DFT results

At the r²SCAN+D3(BJ) level, Al6Se5S [P3m1] (-1.5% biaxial strain in the (0001) plane) shows a V/N of 23.8 A^3/atom.
At the LDA level, Nb1 Ta2 Te8 W1 [Pmm2] shows an average DOS within approximately ±0.4 eV of the Fermi level of 0.634 states/eV per atom.
At the r²SCAN+D3(BJ) level, Ge1 Sb1 Te2 Zr2 [P-4m2] shows a formation energy of -0.87 eV per atom.
At the r²SCAN+rVV10 level, Co1 Hg3 Ti4 [P4/mmm] shows a V/N of 17.1 A^3/atom.
According to r2SCAN, Ba1 Ca3 Se4 [Cmmm] has a formation energy of -2.29 eV per atom.
According to r2SCAN, La2PdAs2 [P63/mmc] (+3% biaxial strain in the (0001) plane, other dimensions held) has an average nearest-neighbour interatomic distance of 2.950 Å, a shortest La nearest-neighbour distance of 3.173 Å and a distance from La to its farthest first-shell neighbor of 3.288 Å.
According to r2SCAN, C2 Ga1 Ge1 V4 [P-6m2] has a V/N of 11.8 A^3/atom.
At the PBEsol level, B2 PdAl [Pm-3m] (+0.8% biaxial strain in the (001) plane) (remark: doubtful: the k-mesh, or the interpolation on it, may be too coarse) shows an energy relative to the unstrained structure of 0.305 meV atom⁻¹ and an average in-plane stress (tensile positive) of 0.687 GPa.
At the optB88-vdW level, Ba2 Co1 O2 S2 Zn1 [P3m1] shows a maximum local spin moment of 2.441 Bohr magnetons.
At the r2SCAN level, Mo1 P2 V1 [P-3m1] shows an average DOS within approximately ±0.4 eV of the Fermi level of 0.506 states/eV per atom and a relative energy E<sub>rel</sub> (reference: P63/mmc ordering) of 37.99 meV atom⁻¹.
At the r2SCAN level, LiAlHf2O6 [Pmm2] (on the lattice of LiAlTi2O6) shows a calculated E<sub>g</sub>^dir of 3.670 eV.
According to PET-OMat-S (machine-learned potential), Ni3 Pt2 Ru1 [P3m1] has a V/N of 13.2 A^3/atom.